{"formula": "bare TiN(100) slab", "case": "reaction TiI4 → TiI3* + I* at a full inhibitor layer of aniline (bound by aniline → C6H6N* + ½ H2; 4.5 per nm²), less one molecule per cell,, 1.78 nm² supercell", "xc": "r²SCAN+rVV10", "remark": "not checked against measurements", "E(adsorbed products) − E(separated reactants) [eV]": -1.18}
{"formula": "amorphous Si3N4 surface with 4.3 F atoms and 4.3 NH groups per nm²", "case": "reaction Ru(dmbd)(CO)3 → Ru(dmbd)(CO)2* + CO (Ru(dmbd)(CO)3 = tricarbonyl(2,3-dimethylbutadiene)ruthenium), 1.16 nm² supercell", "xc": "rev-vdW-DF2//r²SCAN+rVV10", "remark": "not checked against measurements; its edge-sharing tetrahedra may be unusually reactive; one patch of a glass that a learned potential made; the slab has a lower form", "reaction energy between isolated reactants and isolated products [eV]": 0.83}
{"formula": "a-HfO2 with an OH site density of 6.7 sites/nm²", "case": "reaction O-[C6H15Si]* + Hf(NMe2)4 → O-Hf(NMe2)3* + [C6H15Si]NMe2 (Hf(NMe2)4 = tetrakis(dimethylamido)hafnium) at a full inhibitor layer of butyl(dimethylamino)dimethylsilane (bound by SiMe2(nBu)(NMe2) + H* → SiC6H15* + C2H7N; 2.5 per nm²), less one molecule per cell,, 1.19 nm² supercell", "xc": "HSE06-D3(BJ)//r²SCAN+rVV10", "remark": "not checked against measurements; one patch of a glass that a learned potential made; other bonds change too", "E(adsorbed products) − E(separated reactants) [eV]": 0.10, "reaction energy between isolated reactants and isolated products [eV]": -1.02}
{"formula": "α-cristobalite SiO2(101) with 4.9 Si-H per nm²", "case": "reaction Si-H* + Hf(NEtMe)4 → Si-Hf(NEtMe)3* + HNEtMe (Hf(NEtMe)4 = tetrakis(ethylmethylamido)hafnium), 1.63 nm² cell", "xc": "optB88-vdW//r²SCAN+rVV10", "remark": "not checked against measurements", "E(adsorbed products) − E(separated reactants) [eV]": -0.10, "reaction energy between isolated reactants and isolated products [eV]": 0.29, "energy of desorption of the volatile product [eV]": 0.40}
{"formula": "Al2O3 (amorphous, 7.2 surface F per nm²)", "case": "reaction Ru(dmbd)(CO)3 → Ru(dmbd)(CO)2* + CO (Ru(dmbd)(CO)3 = tricarbonyl(2,3-dimethylbutadiene)ruthenium), 1.11 nm² supercell", "xc": "r²SCAN+rVV10", "remark": "not checked against measurements; one patch of a glass that a learned potential made; the slab has a lower form", "E(adsorbed products) − E(separated reactants) [eV]": 0.17, "reaction energy between isolated reactants and isolated products [eV]": 0.37, "energy of desorption of the volatile product [eV]": 0.20}
{"formula": "clean (111) facet of Cu", "case": "reaction Si(NCO)4 → Si(NCO)3* + NCO* at a full inhibitor layer of butanethiol (bound by BuSH → C4H9S* + ½ H2; 6.1 per nm²), less one molecule per cell,, 1.48 nm² supercell", "xc": "rev-vdW-DF2//r²SCAN+rVV10", "remark": "not checked against measurements", "E(adsorbed products) − E(separated reactants) [eV]": 1.51}
{"formula": "hydrogen-passivated Si0.5Ge0.5(100)-(2×1) surface with a single H on every dimer atom", "case": "reaction Ge-H* + MoOCl4 → Ge-MoOCl3* + HCl, 1.22 nm² supercell", "xc": "HSE06-D3(BJ)//r²SCAN+rVV10", "remark": "not checked against measurements; its electronic state is in doubt; one random arrangement of the alloy", "E(adsorbed products) − E(separated reactants) [eV]": -0.86, "reaction energy between isolated reactants and isolated products [eV]": -0.63, "energy of desorption of the volatile product [eV]": 0.23}
{"formula": "a-MoO3 surface (4.1 OH nm⁻²) representing the native oxide of molybdenum", "case": "reaction Ru(tmm)(CO)3 → Ru(tmm)(CO)2* + CO (Ru(tmm)(CO)3 = tricarbonyl(trimethylenemethane)ruthenium) at a full inhibitor layer of butanethiol (bound by BuSH + OH* → C4H9S* + H2O; 4.1 per nm²), 1.46 nm² supercell", "xc": "rev-vdW-DF2//r²SCAN+rVV10", "remark": "not checked against measurements; one patch of a glass that a learned potential made", "E(adsorbed products) − E(separated reactants) [eV]": 1.30}
{"formula": "clean (110) facet of W", "case": "reaction Hf(OiPr)4 → Hf(OiPr)3* + OiPr* (Hf(OiPr)4 = tetraisopropoxohafnium) at a full inhibitor layer of aniline (bound by aniline → C6H6N* + ½ H2; 2.7 per nm²), less one molecule per cell,, 1.48 nm² supercell", "xc": "rev-vdW-DF2//r²SCAN+rVV10", "remark": "not checked against measurements", "E(adsorbed products) − E(separated reactants) [eV]": -0.98}
{"formula": "disordered RuO2 layer on Ru(0001), with 3.8 OH per nm² (a model of ruthenium's native oxide)", "case": "reaction [C6H6N]* + MoCl5 → Cl* + [C6H6N]MoCl4 at a full inhibitor layer of aniline (bound by aniline + OH* → C6H6N* + H2O; 3.8 per nm²), 1.57 nm² supercell", "xc": "optB88-vdW//r²SCAN+rVV10", "remark": "not checked against measurements; its electronic state is in doubt; one patch of a glass that a learned potential made", "reaction energy between isolated reactants and isolated products [eV]": 0.10}
{"formula": "clean (0001) facet of Ru", "case": "reaction C11H19O2* + H2 → Hthd + H* at a full inhibitor layer of 2,2,6,6-tetramethyl-3,5-heptanedione (enol) (bound by Hthd → C11H19O2* + ½ H2; 1.9 per nm²), 1.57 nm² supercell", "xc": "optB88-vdW//r²SCAN+rVV10", "remark": "r2SCAN+rVV10 missed its lab check on layers' densities and losses", "E(adsorbed products) − E(separated reactants) [eV]": -0.55, "reaction energy between isolated reactants and isolated products [eV]": 0.84, "overall reaction energy, separated reactants to separated products (annealed surface) [eV]": 0.65, "energy of desorption of the volatile product [eV]": 1.39}